## Zn₂SnO₄ [No. 91], substitutional Y on the Sn site (Y_Sn), atoms exchanged with reservoirs of the pure elements
r2SCAN with HSE06 band edges results
remark: not checked against measurements
formation energy with Fermi level in mid gap: -2.74 eV
most stable charge with Fermi level in mid gap: -1 e

## ordered In₀.₂₅Al₀.₇₅P [No. 215], substitutional Cl on the P site (Cl_P), ordered compound, μi set to the pure elements
rev-vdW-DF2 with HSE06 band edges results
remark: not checked against measurements
formation energy with Fermi level in mid gap: 0.60 eV
most stable charge with Fermi level in mid gap: 2 e

## ordered Mg₀.₅Zn₀.₅O [No. 26], substitutional P on the O site (P_O), ordered alloy, 2a site coordinated by 2 Mg and 2 Zn at an average distance of 1.98 Å, chemical potentials set to those of the pure elements
r2SCAN with HSE06 band edges results
remark: not checked against measurements
formation energy with Fermi level in mid gap: 6.23 eV
most stable charge with Fermi level in mid gap: 0.00 e

## Aurivillius-phase SrBi₂Ta₂O₉ [No. 36], substitutional Cr on the Bi site (Cr_Bi), atoms exchanged with reservoirs of the pure elements
HSE results
remark: a hybrid suits this metal reservoir poorly; not checked against measurements
formation energy with Fermi level in mid gap: -1.52 eV
most stable charge with Fermi level in mid gap: 0.00 e
formation energy with Fermi level at valence band top (charge +3): -6.09 eV
formation energy with Fermi level at valence band top (charge 0): -1.52 eV
formation energy with Fermi level at valence band top (charge -1): 1.41 eV

## Ga7AlAs8 [F-43m], Pd on Al's site, an ordered alloy, with the pure elements as reservoirs
r2SCAN with HSE06 band edges results
remark: not checked against measurements
formation energy with Fermi level in mid gap: 2.37 eV
most stable charge with Fermi level in mid gap: -1 e

## 1T-HfS₂ [No. 164], Ar interstitial defect (Arᵢ), atoms exchanged with reservoirs of the pure elements
r2SCAN+rVV10 with HSE06 band edges results
remark: a lower state may be missing; not converged with the cell's size; not checked against measurements
formation energy with Fermi level in mid gap: 2.91 eV
most stable charge with Fermi level in mid gap: 0.00 e

## MgZn$_{3}$Se$_{4}$ [P$\bar{4}$3m], substitutional B impurity at the Zn site, ordered alloy, chemical potentials referenced to the elemental phases
r2SCAN with HSE06 band edges results
remark: not checked against measurements
formation energy with Fermi level in mid gap: 2.60 eV
most stable charge with Fermi level in mid gap: 1 e

## ordered Ga₀.₂₅Al₀.₇₅P [No. 215], substitutional Ge on the Ga site (Ge_Ga), ordered compound, μi set to the pure elements
r2SCAN with HSE06 band edges results
remark: not checked against measurements
formation energy with Fermi level in mid gap: 1.03 eV
most stable charge with Fermi level in mid gap: 1 e

## ordered ZnSe₀.₂₅S₀.₇₅ [No. 215], substitutional Cr on the Zn site (Cr_Zn), ordered compound, μi set to the pure elements
rev-vdW-DF2 with HSE06 band edges results
remark: not checked against measurements
formation energy with Fermi level in mid gap: 1.57 eV
most stable charge with Fermi level in mid gap: 0.00 e

## ordered In₀.₁₂₅Al₀.₈₇₅N [No. 8], substitutional vanadium on the In site, ordered compound, μi set to the pure elements
HSE results
remark: a hybrid suits this metal reservoir poorly; not checked against measurements
formation energy with Fermi level in mid gap: -2.51 eV
most stable charge with Fermi level in mid gap: 1 e
formation energy with Fermi level at valence band top (charge +2): -6.10 eV
formation energy with Fermi level at valence band top (charge +1): -4.78 eV
formation energy with Fermi level at valence band top (charge 0): -2.48 eV

## ordered Mg₀.₁₂₅Zn₀.₈₇₅Se [No. 216], Mo interstitial defect (Moᵢ), ordered compound, μi set to the pure elements
r2SCAN with HSE06 band edges results
remark: a lower state may be missing; not checked against measurements
formation energy with Fermi level in mid gap: 3.75 eV
most stable charge with Fermi level in mid gap: 2 e

## zinc-blende AlSb, substitutional Ir on the Al site (Ir_Al), atoms exchanged with reservoirs of the pure elements
r2SCAN+rVV10 with HSE06 band edges results
remark: not checked against measurements
formation energy with Fermi level in mid gap: 2.60 eV
most stable charge with Fermi level in mid gap: 0.00 e

## InAl3As4 [P-43m], C on Al's site, an ordered alloy, with the pure elements as reservoirs
HSE results
remark: not checked against measurements
formation energy with Fermi level in mid gap: 5.70 eV
most stable charge with Fermi level in mid gap: 1 e
formation energy with Fermi level at valence band top (charge +1): 4.62 eV
formation energy with Fermi level at valence band top (charge 0): 6.00 eV
formation energy with Fermi level at valence band top (charge -1): 7.67 eV
formation energy with Fermi level at valence band top (charge -2): 9.67 eV

## B-Nb2O5 [C2/c], vanadium (V, which isn't a vacancy) on Nb's site, with the pure elements as reservoirs
r2SCAN with HSE06 band edges results
remark: not checked against measurements
formation energy with Fermi level in mid gap: 1.81 eV
most stable charge with Fermi level in mid gap: 0.00 e

## rhombohedral YOF [R-3m], interstitial Pt, with the pure elements as reservoirs
HSE results
remark: a lower state may be missing; a hybrid suits this metal reservoir poorly; not checked against measurements
formation energy with Fermi level in mid gap: 5.65 eV
most stable charge with Fermi level in mid gap: 0.00 e
formation energy with Fermi level at valence band top (charge +4): -4.09 eV
formation energy with Fermi level at valence band top (charge +2): -0.56 eV
formation energy with Fermi level at valence band top (charge 0): 5.65 eV

## Al8SbAs7 [F-43m], Zr on Al's site, an ordered alloy, on the 16e site with 4 As neighbours at a mean 2.48 Å, with the pure elements as reservoirs
HSE results
remark: a hybrid suits this metal reservoir poorly; not checked against measurements
formation energy with Fermi level in mid gap: 0.69 eV
most stable charge with Fermi level in mid gap: 1 e
formation energy with Fermi level at valence band top (charge +1): -0.15 eV
formation energy with Fermi level at valence band top (charge 0): 0.96 eV

## zinc-blende BP, substitutional Mn on the B site (Mn_B), atoms exchanged with reservoirs of the pure elements
HSE results
remark: a hybrid suits this metal reservoir poorly; not checked against measurements
formation energy with Fermi level in mid gap: 3.23 eV
most stable charge with Fermi level in mid gap: 0.00 e
formation energy with Fermi level at valence band top (charge +1): 2.96 eV
formation energy with Fermi level at valence band top (charge 0): 3.23 eV
formation energy with Fermi level at valence band top (charge -1): 4.85 eV

## ordered Hf₀.₅Zr₀.₅O₂ [No. 4], substitutional Re on the Hf site (Re_Hf), ordered compound, μi set to the pure elements
rev-vdW-DF2 with HSE06 band edges results
remark: not checked against measurements
formation energy with Fermi level in mid gap: 7.55 eV
most stable charge with Fermi level in mid gap: 1 e

## ordered In₀.₅Al₀.₅P [No. 115], substitutional Li on the Al site (Li_Al), atoms exchanged with reservoirs of the pure elements
rev-vdW-DF2 with HSE06 band edges results
remark: not checked against measurements
formation energy with Fermi level in mid gap: 1.25 eV
most stable charge with Fermi level in mid gap: -2 e

## rutile MgF₂, substitutional Sr on the Mg site (Sr_Mg), atoms exchanged with reservoirs of the pure elements
rev-vdW-DF2 with HSE06 band edges results
remark: not converged with the cell's size; not checked against measurements
formation energy with Fermi level in mid gap: 0.66 eV
most stable charge with Fermi level in mid gap: 0.00 e

## ordered Mg₀.₇₅Cd₀.₂₅Te [No. 215], substitutional Li on the Mg site (Li_Mg), ordered compound, μi set to the pure elements
rev-vdW-DF2 with HSE06 band edges results
remark: not checked against measurements
formation energy with Fermi level in mid gap: 0.41 eV
most stable charge with Fermi level in mid gap: -1 e

## Pb₂ZrTiO₆ [No. 160], substitutional Br on the O site (Br_O), site 9b, coordination 1 Ti + 1 Zr, d_avg = 2.05 Å, Δμ = 0 relative to the pure elements
rev-vdW-DF2 with HSE06 band edges results
remark: not converged with the cell's size; not checked against measurements
formation energy with Fermi level in mid gap: 3.67 eV
most stable charge with Fermi level in mid gap: 1 e

## paraguanajuatite (Bi₂Se₃), substitutional Ta on the Bi site (Ta_Bi), atoms exchanged with reservoirs of the pure elements
r2SCAN+rVV10 with HSE06 band edges results
remark: not checked against measurements
formation energy with Fermi level in mid gap: -1.00 eV
most stable charge with Fermi level in mid gap: 2 e

## wurtzite CdS [P63mc], Rh on Cd's site, with the pure elements as reservoirs
r2SCAN+rVV10 with HSE06 band edges results
remark: not checked against measurements
formation energy with Fermi level in mid gap: 2.36 eV
most stable charge with Fermi level in mid gap: 0.00 e

## rhombohedral LaAlO₃, As interstitial defect (Asᵢ), atoms exchanged with reservoirs of the pure elements
rev-vdW-DF2 with HSE06 band edges results
remark: a lower state may be missing; not checked against measurements
formation energy with Fermi level in mid gap: 8.36 eV
most stable charge with Fermi level in mid gap: 1 e

## zinc-blende GaP, Au interstitial defect (Auᵢ), atoms exchanged with reservoirs of the pure elements
rev-vdW-DF2 with HSE06 band edges results
remark: a lower state may be missing; not checked against measurements
formation energy with Fermi level in mid gap: 3.18 eV
most stable charge with Fermi level in mid gap: 1 e

## Al7BN8 [Cm], Pd on Al's site, an ordered alloy, on the 4b site with 4 N neighbours at a mean 1.90 Å, with the pure elements as reservoirs
r2SCAN with HSE06 band edges results
remark: not checked against measurements
formation energy with Fermi level in mid gap: 6.69 eV
most stable charge with Fermi level in mid gap: -1 e

## ordered AlSb₀.₅As₀.₅ [No. 115], substitutional Cl on the Sb site (Cl_Sb), ordered compound, μi set to the pure elements
rev-vdW-DF2 with HSE06 band edges results
remark: not checked against measurements
formation energy with Fermi level in mid gap: -0.38 eV
most stable charge with Fermi level in mid gap: 0.00 e

## rock-salt PbSe, Ag interstitial defect (Agᵢ), atoms exchanged with reservoirs of the pure elements
HSE results
remark: a lower state may be missing; not checked against measurements
formation energy with Fermi level in mid gap: 1.03 eV
most stable charge with Fermi level in mid gap: 1 e
formation energy with Fermi level at valence band top (charge +1): 0.67 eV

## cubic Sc₂O₃ [No. 206], N interstitial defect (Nᵢ), under the most favourable growth conditions for the dopant, Δμ_N = -1.03 eV relative to the elemental phase
r2SCAN with HSE06 band edges results
remark: a lower state may be missing; not checked against measurements
formation energy with Fermi level in mid gap: 5.34 eV

## ordered In₀.₇₅Al₀.₂₅As [No. 215], substitutional Au on the Al site (Au_Al), ordered compound, μi set to the pure elements
r2SCAN+rVV10 with HSE06 band edges results
remark: a lower state may be missing; not checked against measurements
formation energy with Fermi level in mid gap: 2.79 eV
most stable charge with Fermi level in mid gap: 0.00 e

## ordered Mg₀.₅Zn₀.₅Se [No. 115], substitutional vanadium on the Zn site, ordered compound, μi set to the pure elements
HSE results
remark: a hybrid suits this metal reservoir poorly; not checked against measurements
formation energy with Fermi level in mid gap: -0.09 eV
most stable charge with Fermi level in mid gap: 1 e
formation energy with Fermi level at valence band top (charge +1): -1.56 eV
formation energy with Fermi level at valence band top (charge 0): -0.04 eV